Calculated properties

Compound	Space group	System	Functional	Remark	Result
one Ge atom filling a single Ti vacancy 5.1 Å beneath the Si/Ti-terminated (210) facet of TiSi	-	axes b < c < a	rev-vdW-DF2	this method missed its lab check on pure metals	substitution energy (Ge taken from solid Ge, Ti returned to solid Ti) 4.07 eV
zircon-type HfSiO4	-	interstitial nitrogen atom (N_i)	r2SCAN with HSE06 band edges	a lower state may be missing; the host's gap may be too narrow	transition level above valence band (0/-1) 3.05 eV; transition level below conduction band (0/-1) 4.19 eV; transition level above valence band (-1/-3) 4.76 eV; transition level below conduction band (-1/-3) 2.48 eV
hydroxylated wurtzite ZnO(10-10) with 3.0 terminal OH, 3.0 bridging OH and 3.0 H2O per nm²	-	C atom (in C4H12NSi; bonded to 2 H, N and C; one of 2 alike) of the adsorbed product of the step O-H* + SiH2(NEt2)2 → O-SiH2(NEt2)* + HNEt2, coverage 0.75 per nm²	r2SCAN on r2SCAN+rVV10 geometries	the product may have lower forms	Bader charge of C (ground state) 0.41 e; Bader charge of C (with the core hole, counting its charge) -0.72 e; adsorbate's gain of Bader electrons with the core hole (which overstates the charge transfer) 0.09; range of the initial-state C 1s shifts over the like atoms (highest less lowest) 0.11 eV
Al(CH3)3Cl on Al/Cu-terminated η2-CuAl(001) (axis setting b < c < a)	-	-	rev-vdW-DF2	-	shortest bond from adsorbate C to surface Al 2.07 Å; shortest bond from adsorbate Cl to surface Al 2.45 Å; longest Al-C bond length within the adsorbate 2.24 Å; Al-Cl bond length within the adsorbate 2.31 Å
wurtzite GaN co-doped with Be (8.33% of cation sites) and Sn (8.33% of cation sites)	-	stress-free, one quasi-random Ga40Be4Sn4N48 cell, uniform polarization reversal through the layered hexagonal structure	HSE06 on r2SCAN+rVV10 geometries	-	calculated band gap (at the transition state) 2.32 eV
bare Pt(111) slab	-	C atom (in C5MoO5; bonded to O and Mo, and to Pt of the surface; one of 3 alike) of reacted Mo(CO)6 (split into C5MoO5 (on Pt) and CO (on Pt)), coverage 0.94 per nm²	r2SCAN ΔSCF on r2SCAN+rVV10 geometries	not checked against measurements; other products may be lower	core-level C 1s binding-energy shift (relative to C bonded to O and Mo in gaseous hexacarbonylmolybdenum, after adding the adsorbate-free surface's work function) -2.30 eV; initial-state part of the C 1s shift (relative to C bonded to O and Mo in gaseous hexacarbonylmolybdenum, after adding the adsorbate-free surface's work function) 0.33 eV; final-state (screening) part of the C 1s shift (relative to C bonded to O and Mo in gaseous hexacarbonylmolybdenum, after adding the adsorbate-free surface's work function) -2.63 eV
zinc-blende GaAs	F-43m	Sn on As's site, charge 0, spin 1/2, about C1 symmetry, nucleus: Ga with 3 As at 2.45 to 2.46 Å and 1 Sn at 2.54 Å, 2.54 Å from the atom with the most spin	PBEsol on HSE06 geometries	probably depends on the cell's size; sensitive to the k-mesh; rough, as it's sensitive to the k-mesh; the isotropic part lacks core polarization	isotropic ⁶⁹Ga hyperfine coupling a -23.1 MHz; axial ⁶⁹Ga hyperfine coupling b (A∥ = a + 2b) -0.71 MHz
wurtzite AlN co-doped with Ca (25% of cation sites) and Sn (25% of cation sites)	-	stress-free, one quasi-random Al24Ca12Sn12N48 cell	DFT (r2SCAN)	-	longitudinal sound speed along c at open circuit 7.51 km/s
Si30C10O55H30 supercell representing OSG (SiCOH) with 1 terminal methyl per 3 Si	-	reaction Si-CH3 + CH3OH → Si-OCH3 + CH4 of one molecule with one Si-CH3 bond, at one 1.83 Å bond picked as typical, with the attacked Si bonded to O at 1.61, O at 1.63, O at 1.65 and C at 1.83 Å, and the leaving C to 3 H and 1 Si at angles of 110°, 111° and 112° to the bond	r2SCAN+rVV10	the glass is a bond-switching model	calculated gap of the cell at Γ (before the molecule comes) 6.27 eV; calculated gap of the cell at Γ (with the molecule beside it, before it reacts) 4.92 eV; calculated gap of the cell at Γ (at the transition state) 5.38 eV; calculated gap of the cell at Γ (in the product) 5.88 eV
C	Fd-3m	W on C's site, net spin 2 μB at charge 0 and 1 μB at charge -1	hybrid DFT (HSE06)	such energies were too low in their lab check	vertical emission energy if radiative (electron capture at charge 0) 0.99 eV; vertical photoionization energy (electron release from charge -1) 1.05 eV; vertical emission energy if radiative (hole capture at charge -1) 4.25 eV; vertical photoionization energy (hole release from charge 0) 4.30 eV
NiSi2	Fm-3m	interstitial nitrogen atom (N_i), under 1 bar of N2, if no compound forms	PBEsol on rescaled r2SCAN geometries	not checked against measurements	log10 of the solubility in N atoms per host atom (100 °C) -22.8; log10 of the solubility in N atoms per host atom (400 °C) -14.3; log10 of the solubility in N atoms per host atom (800 °C) -10.2
gaseous SiCl2(NEtMe)	-	name: dichloro(ethylmethylamido)silicon	binary-encounter-Bethe (BEB) theory on Hartree-Fock orbitals with an ωB97M-V threshold	this method missed its lab check	peak total electron-impact ionization cross section 18.8 Å²
zinc ad-atom on a single freestanding sheet of 2H-phase MoS2	-	-	r2SCAN+rVV10	not checked against measurements	formation energy when neutral (from hcp Zn) 1.49 eV
the gas-phase protolysis BBr2OCH3 + CH3OH → BBr(OCH3)2 + HBr	-	-	ωB97X-D3(BJ)	-	B-O distance (new bond in the first product) 1.35 Å; B-O Mayer bond order (new bond in the first product) 1.37; Hirshfeld charge on the B in the first product 0.24 e; H-Br distance (new bond in the second product) 1.42 Å; H-Br Mayer bond order (new bond in the second product) 0.99
Al(CH3)2Cl adsorbed on Al/Ni-terminated NiAl(110) precovered with 2.4 acac per nm²	-	1.64 nm² cell, acac: acetylacetonate	rev-vdW-DF2	-	shortest bond from adsorbate Al to surface Ni 2.46 Å; shortest bond from adsorbate Cl to surface Al 2.40 Å; Al-C bond length within the adsorbate 1.99 Å; Al-Cl bond length within the adsorbate 2.46 Å
amorphous phase of In-Ga-Zn-O with 3:1:1 cation stoichiometry	-	Zn atom (bonded to 4 O; 2.32 Å from the defect) at an O vacancy holding two H (charge 0; as two H on metals; the missing O was bonded to 1 In and 2 Ga; nearest metals Ga at 2.0 Å, Ga at 2.2 Å, In at 2.7 Å, In at 3.4 Å and In at 3.6 Å)	LAK on r2SCAN geometries	such values missed their lab check; a learned potential made the glass	quadrupole coupling C_Q of ⁶⁷Zn -33.6 MHz
NH3-aided aqueous reaction of water with the SiO2 model cluster Si(OSiH3)3-OH that breaks the Si–O bond	-	3 further explicit waters, etchant at 1 mol/L, associative path	ωB97M-V/SMD//B3LYP-D4	this method missed its lab check; in ωB97M-V/SMD it lies below a neighboring minimum, so is no barrier from that side	Gibbs energy of the second transition state relative to the separated reactants (H transfer, 25 °C) 45.5 kJ/mol
Si(100)-2×1 fully covered by Cl-Si-Si-Cl dimers	-	one impact of a neutral 25 eV Xe atom, incident along the normal, aimed at a point 0.1 Å from the highest Si atom, on a line that passes 0.75 Å from Cl 1.9 Å above the top and 0.10 Å from Si at the top, slab at 0 K	r2SCAN molecular dynamics	not checked against measurements; one trajectory, not a mean	kinetic energy of the reflected Xe 2.83 eV; share of its energy that the reflected Xe keeps 11.3 %; exit angle of the reflected Xe (from the normal) 10 degrees; scattering angle of the reflected Xe (from its incident direction) 170 degrees
pristine AlN(10-10)	-	surface Al atom (bonded to 4 N; level with the adsorbate-free surface's top heavy atom) beside reacted F2 (split into 2 × F (on Al)), coverage 1.08 per nm²	r2SCAN ΔSCF on r2SCAN+rVV10 geometries	its lab check passed, but had no case like this; other products may be lower	core-level Al 2p3/2 binding-energy shift (relative to the substrate's own line) 0.30 eV; initial-state part of the Al 2p3/2 shift (relative to the substrate's own line) 0.07 eV; final-state (screening) part of the Al 2p3/2 shift (relative to the substrate's own line) 0.23 eV
the reaction Al(acac)Cl* → Al(acac)* + Cl* on Al/Ru-terminated RuAl(110)	-	acac: acetylacetonate	r2SCAN+rVV10//rev-vdW-DF2	this method puts whole depositions too far uphill; the slab's lower magnetic state isn't used	reaction energy (each species adsorbed separately) 0.64 eV
hydroxylated α-Al2O3(0001) surface with 15.3 bridging OH groups per nm²	-	band of the antisymmetric Ru-C stretch of C bonded to O and Ru (mixed with the skeletal bend at Ru bonded to six C and O; rock of CH3 bonded to C; the lower in wavenumber of 2 such; one mode per cell) at the reacting site after the step Ru(dmbd)(CO)3 → Ru(dmbd)(CO)2* + CO (dmbd = 2,3-dimethylbutadiene), 1.4 nm² cell	rev-vdW-DF2	such values missed their lab check in r2SCAN+rVV10; the product may have lower forms	harmonic wavenumber 450 cm-1
cubic BN	-	silicon-on-boron substitution (Si_B), charge 0, spin 1/2, about C3v symmetry, nucleus: N with 4 B at 1.57 Å, 4.67 Å from the atom with the most spin	r2SCAN on HSE06 geometries	this charge is never the stable one; the cell is far too small for this state; in a test radical the isotropic part was over 25% off the all-electron value	isotropic ¹⁴N hyperfine coupling a 13.5 MHz; axial ¹⁴N hyperfine coupling b (A∥ = a + 2b) 0.02 MHz
amorphous phase of In-Ga-Zn-O with 1:4:1 cation stoichiometry	-	Zn atom (bonded to 5 O; to 4 O without the defect; 2.48 Å from the defect) at an O vacancy with one H 2.5 Å away (charge +1; as H on metal; the missing O was bonded to 3 Ga; the metals nearest to the vacant site are Ga at 1.8 Å, Ga at 2.2 Å, Ga at 2.3 Å, Zn at 2.8 Å and Ga at 3.1 Å)	DFT (r2SCAN)	not checked against measurements; a learned potential made the glass; without the cell's charged background, about 0.2 eV higher per unit of positive charge; with the core hole its sign may differ	initial-state Zn 1s binding-energy shift (relative to its element's mean in the defect-free film) -0.13 eV; initial-state Zn 1s binding-energy shift (relative to the same atom without the defect) -0.31 eV
polar o-phase (Pca21) Hf0.5Zr0.5O2 (111) layer between two grounded Pt (111) contacts	-	6 cation planes thick, ordered alloy, fcc Pt strained to fit the film, abrupt single-domain model, polarization counted from cubic fluorite, with 1 O added for each outermost cation at its top interface	r2SCAN+rVV10	not checked against measurements; an electrode reconstructed; such voltages were far off in lab checks, mostly with the wrong sign	built-in voltage (top electron barrier minus bottom, at zero displacement field) 0.69 V
reaction H2O2* → 2 OH* on Mo(110) precovered with 1.7 PhEt per nm²	-	1.75 nm² cell, PhEt: ethylbenzene	optB88-vdW//rev-vdW-DF2	the same calculation in rev-vdW-DF2 missed its lab check on clean surfaces' barriers; the search may have missed a lower arrangement of the layer; no saddle, as the path falls straight to the products; a reactant or product has no intact minimum	energy of the proposed path's top above the separately adsorbed products 5.21 eV; energy of the proposed path's top relative to the gas-phase reactant -0.78 eV
bare Rh(111)	-	ordered monolayer of the phosphonic acid C4H11O3P (R-PO(OH)2 → RPO3* + H2, R = butyl), 3.22 molecules per nm², 1 per cell	BEEF-vdW on rev-vdW-DF2 geometries	not checked against measurements	reaction energy per molecule (from the uncoated surface and the gas, negative if favourable) -0.59 eV; work function of the uncoated surface 5.37 eV
Ni/W(110), single adatom at a close-packed step	-	-	r2SCAN+rVV10	the slab's magnetism may be an artefact	energy at the step's foot relative to the terrace -0.434 eV
gas-phase reaction Ga(CH3)2F + HF → Ga(CH3)F2 + CH4	-	-	CCSD(T)//ωB97X-D3(BJ)	the same calculation in ωB97M-V missed its lab check on activation energies; its basis overbinds saddles with such heavy atoms, so the barrier is probably too low	activation enthalpy at 298 K (from separated reactants, singlet path) 33.9 kJ/mol
hydrogen at an interstitial site near the junction of orthorhombic-phase Hf0.5Zr0.5O2(100) and amorphous Al2O3	-	3.6 Å into the amorphous Al2O3 from interface 1, bonded to 1 O at charge +1, bonded to 2 Al at charge -1	hybrid DFT (HSE06)	one site in one model; one charge is only metastable; includes a wider rearrangement of the stack; this method missed its lab check	transition level above valence band of orthorhombic Hf0.5Zr0.5O2 (+1/0) 5.66 eV; transition level below conduction band of orthorhombic Hf0.5Zr0.5O2 (+1/0) -0.09 eV; transition level above valence band of amorphous Al2O3 (+1/0) 5.20 eV; transition level below conduction band of amorphous Al2O3 (+1/0) 0.24 eV
amorphous phase of In-Ga-Zn-O with 1:2:1 cation stoichiometry	-	O atom (bonded to 1 In, 1 Ga and 2 Zn; 3.23 Å from the defect) at an O vacancy holding one H (charge -1; as H on metal; the missing O was bonded to 1 In and 2 Zn; nearest metals Zn at 1.7 Å, Zn at 1.9 Å, In at 2.3 Å, Ga at 3.3 Å and Ga at 3.7 Å)	DFT (r2SCAN)	such values missed their lab check; a learned potential made the glass; metals trap two of the electrons, and in HSE06 such forms are almost never as stable as charge +1	quadrupole coupling C_Q of ¹⁷O -0.85 MHz; field-gradient asymmetry η 0.55
monoclinic HfO2	-	tantalum–sulfur defect pair (Ta_Hf–S_O), charge 0, spin 1/2, on the O site with 3 Hf at a mean 2.08 Å, about C1 symmetry, nucleus: O with 2 Hf at 2.06 to 2.08 Å and 1 Ta at 2.10 Å, 2.1 Å from the atom with the most spin	hybrid DFT (HSE06)	the sign means little, as η is near 1	quadrupole coupling eQVzz/h of ¹⁷O -2.36 MHz; field-gradient asymmetry η 0.99
Hf(NH3)Br4(ads) → HfBr4(ads) + NH3(ads) on mixed-terminated (Hf/N) HfN(100)	-	-	harmonic transition-state theory on optB88-vdW//rev-vdW-DF2	the same calculation in rev-vdW-DF2 missed its lab check on barriers; a stray imaginary mode, so a lower structure may lie near; no saddle was found on the path	log10 of the forward rate constant in s⁻¹ (200 °C) 5.7; log10 of the forward rate constant in s⁻¹ (300 °C) 7.7; log10 of the forward rate constant in s⁻¹ (400 °C) 9.1; log10 of the backward rate constant in s⁻¹ (300 °C, per site at unit coverages) 7.7